diffusion of the pair of substitutional Al and a vacancy on Ti sites along the Σ5 (210)[001] symmetric tilt grain boundary in rock-salt TiN by GGA-PBEsol (remark: not checked against measurements) → segregation energy referenced to the identical defect in bulk TiN (negative values favor segregation) -0.58 eV